First-principles data

Task: estimate the DFT (PBEsol) result for the band of the Si-O stretch of OH bonded to Si (mixed with the motion of the slab's own bonds; 4 modes per cell) at the reacting site after the step O-HfCl3* + glycol → O-HfCl2(OCH2CH2OH)* + HCl (earlier: HfCl4 binds at O-H and loses Cl as HCl) on α-cristobalite SiO2(101) with 4.9 single silanols per nm² (1.6 nm² cell) (remark: such values missed their lab check in r2SCAN+rVV10; another conformer than in r2SCAN+rVV10; the product may have lower forms).
Answer: harmonic vibrational frequency (intensity-weighted average) 954 1/cm

Task: estimate the r2SCAN+rVV10//rev-vdW-DF2 result for Ru(Me-amd)2(CO)2 adsorbed on Ru(10-15) precovered with 5.9 NH per nm² (1.69 nm² cell, Me-amd: N,N'-dimethylacetamidinate) (remark: the same calculation in rev-vdW-DF2 missed its lab check on clean surfaces; the layer rearranges into a higher form than its reference, and a lower one may exist; an adsorbed state may be short-lived; the search may have missed a lower arrangement of the layer).
Answer: adsorption energy difference from the bare surface (positive if weaker) 2.83 eV

Task: estimate the r2SCAN ΔSCF on r2SCAN+rVV10 geometries result for a surface In atom (bonded to 5 O; 1.3 Å below the adsorbate-free surface's top heavy atom) beside the adsorbed product of the step O-H* + ZrCp(NMe2)3 → O-Zr(C5H5)(NMe2)2* + HNMe2 on hydroxylated bixbyite In2O3(111), with 3.4 bridging OH per nm² (coverage 0.56 per nm²) (remark: its lab check passed, but had no case like this; its calibration, in a metal, may not carry over; the product may have lower forms).
Answer: In 3d5/2 BE (vs. E_vac of the adsorbate-free surface, one-point calibration to experiment) 448.44 eV

Q: What does LAK on r2SCAN geometries give for an H atom (of a hydroxyl; nearest O at 1.004 and 2.71 Å; its O has Ga at 1.98 Å (which has 5 O), In at 2.11 Å (6 O), In at 2.22 Å (6 O); H at 1.287 Å) at two interstitial H from a split H2 (charge 0; as one H on metal and a hydroxyl; the metals nearest to either H are In at 1.7 Å, Ga at 2.5 Å, In at 2.7 Å, In at 2.8 Å and In at 3.0 Å) in a-In-Ga-O (cation ratio In:Ga = 2:1) (remark: such values missed their lab check, which had only other elements; a learned potential made the glass)?
A: The NQCC C_Q for ²H is 0.193 MHz and the quadrupolar asymmetry parameter η_Q is 0.01.

Task: estimate the PBEsol ΔSCF on r2SCAN geometries result for the vacancy–phosphorus complex (V_O–P_Si) in zircon-type O4SiZr (charge -3, atom: Zr with 7 O at 2.18 to 2.51 Å and 1 P at 2.40 Å, 2.4 Å from the defect) (remark: such values missed their lab check, which had only other elements; less sure, as charge may have moved towards the hole).
Answer: Zr 3d BE shift vs. pristine crystal -2.56 eV

Task: estimate the transition-state theory with Eckart tunneling on ωB97M-V//ωB97X-D3(BJ) result for the homogeneous gas-phase protolytic reaction between BBrI2 and HI producing BI3 and HBr (remark: this method missed its lab check on rates).
Answer: log10 rate constant (cm3 molecule-1 s-1, 100 °C, high-P limit) -27.0, log10 rate constant (cm3 molecule-1 s-1, 200 °C, high-P limit) -24.2, log10 rate constant (cm3 molecule-1 s-1, 300 °C, high-P limit) -22.3 and log10 rate constant (cm3 molecule-1 s-1, 400 °C, high-P limit) -21.0

Q: What does RPBE//r2SCAN+rVV10 give for the reaction Al(CH3)3(g) + NH2* → NH(Al(CH3)2)* + CH4(g) (exchange with a surface group; the two bonds swap partners) at a surface In atom on otherwise clean InN(10-10) surface (H on an adjacent N, 1.61 nm² surface cell) (remark: not checked against measurements; the surface rearranged as it relaxed)?
A: The activation barrier from the adsorbed state is 1.45 eV, the apparent activation energy (TS relative to the separated reactants) is 0.19 eV and the reverse barrier from the adsorbed products is 1.74 eV.

Q: What does PBEsol ΔSCF on HSE06 geometries give for a C atom (bonded to 3 Si at 1.88 to 1.91 Å and 1 P at 1.89 Å; bonded to the added P; 1.3 Å into the 4H-SiC from the interface at the Si face (0001) of 4H-SiC) at a C dangling bond (backed by three C, a C on a Si site of the top layer) with P in place of the C (charge 0; 0.6 Å into the 4H-SiC from the interface at the Si face (0001) of 4H-SiC) in a stack of polar-face SiO2/4H-SiC interface model 4 (remark: atoms' shifts narrowly missed their lab check; one small model of the interface)?
A: The C 1s BE shift (reference: mean peak position inside defect-free 4H-SiC) is 0.39 eV, the initial-state part of ΔE_B(C 1s) w.r.t. the mean E_B of interior sites in 4H-SiC with the defect absent is 0.35 eV and the screening term in ΔE_B(C 1s), with the mean line inside the defect-free 4H-SiC taken as zero is 0.04 eV.

Q: What does RPBE//r2SCAN+rVV10 give for the etch step (*N)SiF3 + HF(g) → *NH + SiF4(g) (HF breaking the last Si-N back bond, with a neighbouring group of the surface as the proton's relay; once the site has reacted with 2 HF; the site also has a dative bond to *NH2) on amorphous Si3N4 with 4.3 NH2 and 4.3 NH per nm² (at the Si that starts bonded to F at 1.61, F at 1.61, F at 1.63, N at 1.73 and N at 2.15 Å, whose 1.73 Å bond breaks, 1.16 nm² cell) (remark: not checked against measurements; one patch of a glass that a learned potential made; one site of one small amorphous model; the surface is metastable, as it has a lower form)?
A: The adsorption energy E_ads before reaction (negative = exothermic) is -0.53 eV.

Q: What does r2SCAN+rVV10 give for a gain peak (mostly the scissor of CH2 bonded to two Mo and O) in the infrared difference spectrum (after less before, reacting groups only, field normal to the surface, 20 cm-1 line width) of the step OMe* → H2C=O* + H* (earlier: OMe is adsorbed alone) on bare Mo(110) (1.1 nm² cell) (remark: such values missed their lab check in r2SCAN+rVV10; the product may have lower forms)?
A: The ω_harm is 1409 1/cm.

Q: What does DD-r2SCAN give for gallium-site cadmium in beta-Ga2O3 (C2/m) (charge-state-specific ground-state geometry) (remark: the supercell may bias an open shell's anisotropy; not checked against measurements)?
A: The lowest principal value of the defect elastic dipole, q = +1, Fermi energy at the valence-band maximum (expansion positive) is 9.9 eV, the elastic dipole tensor, middle principal component, q = +1, E_F at VBM, positive if the defect expands the lattice is 16.2 eV and the P_max(q = +1, E_F = E_VBM), largest eigenvalue of the elastic dipole tensor (positive = expansion) is 16.7 eV.

Q: What does DFT (r2SCAN) give for an In atom (bonded to 6 O at 2.09 to 2.37 Å) in a-In-Zn-O (cation ratio In:Zn = 1:3) (defect-free quenched configuration #6) (remark: such values missed their lab check, which had only other elements; a learned potential made the glass; the sign means little, as η is near 1)?
A: The ¹¹⁵In NMR quadrupolar coupling parameter C_Q is 227 MHz and the quadrupolar asymmetry parameter η_Q is 0.98.